Calculated properties

Within r2SCAN meta-GGA, the (112̄0) surface of ZrAgAl in P6₃/mmc (6.8 Å film) is found to have a γ_surf of 1.64 J m-2. ordered WSe₀.₅Te₁.₅ in Cm was studied in rVV10, where its arithmetic mean of the Voigt and Reuss shear moduli equals 29.43 GPa, its VRH-averaged elastic modulus E equals 71.67 GPa and its Voigt-Reuss-Hill Poisson ratio ν_VRH equals 0.217. La₄AgZn₂Al in R3̄m was studied in PET-MAD-S 1.6 (machine-learned potential), where its K0 equals 48 GPa. The (010) surface of Y2BiSbO8 in Cmmm (7.2 Å film) was studied in mTASK, where its ionization potential (IP) equals 7.40 eV. Co₄NiPtAl₆ in C2/m was studied in DFT (PBEsol), where its net spin moment equals 0.17 μ_B/atom. A sulfur dopant on an oxygen site (S_O) (site 1 of 4) in MgSiO₃ in Imm2 (1 in 18) was studied in r2SCAN meta-GGA (remark: doubtful), where its ΔE_sub equals 5.74 eV. Within BLYP, a gold dopant on a titanium site (Au_Ti) in Ti₂Rh in I4/mmm (1 in 18) is found to have an electronic density of states near the Fermi level (within about 0.4 eV) of 0.828 states/eV per atom. Within v2-sregTM, Ag₃Sn in P6₃/mmc is found to have an electronic density of states near the Fermi level (within about 0.2 eV) of 0.278 states/eV per atom. LaPb in I4₁/amd was studied in r2SCAN meta-GGA, where its average volume per atom equals 32.3 Å^3/atom. Within HSE06 hybrid DFT, the (11-20) surface of CsAcTe2 in R-3m (7.2 Å film) is found to have an ionization potential (IP) of 4.27 eV. The (10-10) surface of Sc3PdAl3Si2 in P-62m (22.8 Å film) was studied in r2SCAN meta-GGA, where its E_vac − EF equals 3.30 eV. IrPt in I41/amd was studied in r2SCAN meta-GGA, where its average volume per atom equals 14.7 Å^3/atom. A neutral tellurium vacancy (V_Te) (site 4 of 4) in Mg₂Zn₅Te₇ in Imm2 (28-atom cell) was studied in HSE06 hybrid DFT, where its theoretical widest DOS gap near the Fermi level EF equals 2.249 eV and its theoretical E_gap (HOMO-LUMO) equals 2.249 eV. The (010) surface of NiV₂Se₄ in C2/m (5.0 Å film) was studied in r²SCAN+rVV10, where its electronic density of states near the Fermi level (within about 0.2 eV) equals 0.569 states/eV per atom. The (110) surface of Zn₂ZrF₈ in C2/m (11.2 Å film) was studied in vdW-DF3-opt2, where its EA equals 4.41 eV. The (110) surface of ScZrIrAg in F4̄3m (9.3 Å film) was studied in vdW-DF-cx, where its electronic density of states near the Fermi level (within about 0.2 eV) equals 0.842 states/eV per atom. The (100) surface of FeCo₂Pt in I4̄m2 (5.4 Å film) was studied in DFT (PBEsol), where its net spin moment equals 1.77 μ_B/atom. A silver dopant on a magnesium site (Ag_Mg) in Ba₂MgAl₂As₄ in P1̄ (1 in 4) was studied in HSE06 hybrid DFT, where its theoretical widest DOS gap near the Fermi level EF equals 0.297 eV and its theoretical E_gap (HOMO-LUMO) equals 0.000 eV. Within r2SCAN meta-GGA, the (112̄0) surface of GaBAs₂ in P3m1 (11.0 Å film) is found to have a γ_surf of 0.40 J m-2. A neutral Al-on-Ni antisite (site 2 of 4) in Ni7Al3 in C2/m (30-atom cell) was studied in HSE06 hybrid DFT, where its electronic density of states near the Fermi level (within about 0.4 eV) equals 0.343 states/eV per atom. Within HISS, Y3ZrAs4 in Cmmm is found to have an electronic density of states near the Fermi level (within about 0.4 eV) of 0.200 states/eV per atom. Within r²SCAN+SOC, the (110) surface of TiPtAu in I4mm (9.4 Å film) is found to have an electronic density of states near the Fermi level (within about 0.2 eV) of 0.512 states/eV per atom. A magnesium dopant on a lithium site (Mg_Li) in LiCaSi₂ in Pnma (25% Mg) was studied in SG4, where its electronic density of states near the Fermi level (within about 0.4 eV) equals 0.258 states/eV per atom. Y2S2Se in Immm was studied in DFT (PBEsol) (remark: doubtful), where its orientationally averaged effective hole mass (harmonic average) equals 0.637 m0. Within r²SCAN+D3(BJ)+SOC, a carbon dopant on a sulfur site (C_S) (6-fold site) in Nb₃S₄ in P6₃/m (1 in 16) is found to have an electronic density of states near the Fermi level (within about 0.4 eV) of 0.388 states/eV per atom. A neutral tungsten-on-sulfur antisite defect (W_S) (site 5 of 7) in ordered W₀.₇₅Mo₀.₂₅S₁.₇₅Se₀.₂₅ in Pm (24-atom cell) was studied in rVV10, where its cell spin magnetic moment equals 2 Bohr magnetons and its largest local magnetic moment (spin contribution) equals 1.211 Bohr magnetons. The (001) surface of Sc₂InN₃ in P4/nmm (13.6 Å film) was studied in HSE06 hybrid DFT, where its mean distance to the closest neighbouring atom equals 2.244 angstrom, its geometric slab thickness excluding atomic radii equals 11.31 angstrom and its shortest nearest-neighbor distance equals 2.217 angstrom. The (010) surface of LiO3 in Imm2 (7.5 Å film) was studied in r2SCAN meta-GGA, where its γ_surf equals 0.56 J m-2. Within HSE06 hybrid DFT, a neutral indium vacancy (V_In) (next to 12 Rh) in Rh₇In₃ in P1̄ (30-atom cell, In-rich) (remark: doubtful: it includes the strain energy of another functional's geometry) is found to have a defect formation energy of 4.22 eV. Within BEEF-vdW, an aluminum dopant on a vanadium site (Al_V) in A15 V₃Co (1 in 24) is found to have an electronic density of states near the Fermi level (within about 0.4 eV) of 1.064 states/eV per atom. YCuSnS₃ in Ama2 was studied in DFT (PBEsol), where its orientationally averaged effective hole mass (harmonic average) equals 0.655 m0 and its median energy of optical excitations equals 3.806 eV. Within HSE06 hybrid DFT, a neutral Ti interstitial in HfTi4N4 in I4/m (36-atom cell, from the pure elements) (remark: doubtful: it includes the strain energy of another functional's geometry) is found to have a defect formation energy of 7.16 eV.